| crystal | symmetry | case | theory | remark | result |
|---|---|---|---|---|---|
| ferroelectric lithium niobate | R3c, #161 | Bi substitutional on Nb | DD-RSH-CAM | - | distance between Bi and its nearest neighbor O in the +4 charge state 1.97 angstrom; Bi displacement from the ideal lattice site, charge state +4 0.19 angstrom; distance between Bi and its nearest neighbor O in the 0 charge state 2.01 angstrom; Bi displacement from the ideal lattice site, charge state 0 0.09 angstrom; distance between Bi and its nearest neighbor O in the -2 charge state 2.19 angstrom; Bi displacement from the ideal lattice site, charge state -2 0.01 angstrom |
| rhombohedral LAO | R-3c, #167 | Bi substitutional on Al | r2SCAN meta-GGA | - | distance between Bi and its nearest neighbor O in the +2 charge state 2.03 angstrom; Bi displacement from the ideal lattice site, charge state +2 0.00 angstrom; distance between Bi and its nearest neighbor O in the 0 charge state 2.18 angstrom; Bi displacement from the ideal lattice site, charge state 0 0.02 angstrom |
| alpha-TeO2 | P41212 | Bi on Te's site | r2SCAN meta-GGA | this charge state isn't settled | distance between Bi and its nearest neighbor O in the +3 charge state 2.18 angstrom; Bi displacement from the ideal lattice site, charge state +3 0.60 angstrom |